Crystal	Space group	Case	Method	Remark	Result
CrSi	P4/nmm	neutral C interstitial, 32-atom cell	r2SCAN	-	largest displacement magnitude among host-lattice atoms 0.278 angstrom
MgSc3Au2	Pmc21	In substituting for Mg, 1 in 4	LDA	-	N(E) within ~0.4 eV of EF 0.728 states/eV per atom
trigonal Al₅Cu	#164	-	r2SCAN	-	lattice parameter a 2.810 angstrom; lattice parameter c 13.22 angstrom
Mo3S3Se2Te	P3m1	neutral Mo vacancy (next to 6 S), 36-atom cell, from the pure elements	MACE-MPA-0+D3(BJ) (machine-learned potential)	-	energy of formation 4.9 eV
monoclinic SnSi₄C₂Ge₃	#8	-	optB88-vdW	-	N(E) within ~0.4 eV of EF 0.155 states/eV per atom
K2CdO2	Pbcn	(010) surface, 12.3 Å film	HISS	-	electron affinity χ 1.8 eV
monoclinic PtMo₅Nb₆	#12	neutral Nb on the Mo site (Nb_Mo) (site 3 of 3), relative to the pure elements, supercell of 24 atoms	HSE06	doubtful: it includes the strain energy of another functional's geometry	energy of formation 0.2 eV
hexagonal AlNiLa₃S₇	#173	P-for-S substitution (P_S) (site 3 of 3), site fraction 1/28	HSE06	not the ground state	theoretical widest band gap in the vicinity of the Fermi level 1.412 eV; theoretical E_LUMO − E_HOMO 1.412 eV; total spin moment per cell 9 Bohr magnetons; highest spin magnetic moment among all atomic sites 1.558 Bohr magnetons
GaPt₂Sc₂	-	(100) thin film, thickness ≈ 8 Å, indices referred to the ordered cell	HSE12s+SOC	-	N(E) within ~0.2 eV of EF 0.503 states/eV per atom
tetragonal Mo₄Nb₄O₁₉N	#107	-	PBEsol	-	N(E) within ~0.4 eV of EF 0.267 states/eV per atom
monoclinic Al₅Ti₂Zr	#12	neutral Al vacancy (V_Al) (next to 6 Al, 4 Ti and 2 Zr), relative to the pure elements, supercell of 32 atoms	r2SCAN	-	energy of formation 2.7 eV
Ti3Ir2NiGa2Si	Amm2	-	r2SCAN	-	G_VRH 97.14 GPa; E_VRH 249.8 GPa; mixing energy relative to Ti₃Ir₂NiGa₃ and Ti₃Ir₂NiSi₃ in the P6̄2m structure -20.81 meV atom⁻¹; polycrystalline Poisson's ratio ν (Hill average) 0.286; polycrystalline longitudinal sound velocity 5.766 km/s; S-wave velocity of the polycrystalline material 3.157 km/s
Co4ZnGa3	R-3m	(11-20) surface, 4.0 Å film	HISS	-	electron spin polarization in an energy window around EF 13.46 %; highest spin magnetic moment among all atomic sites 1.954 Bohr magnetons
Ga3NP2	I-4m2	neutral N-on-P antisite, 30-atom cell, from the pure elements	PBEsol	-	energy of formation 0.0 eV
tetragonal ScY₁₂La₃	#123	Ba-for-La substitution (Ba_La) (site 2 of 2), site fraction 1/6	r2SCAN	doubtful: it includes the strain energy of another functional's geometry	substitutional energy 0.9 eV
trigonal ordered Ta₀.₅Nb₀.₅W₂(112̄0) slab	#164	slab thickness = 6.8 Å	HSE06	-	N(E) within ~0.2 eV of EF 0.615 states/eV per atom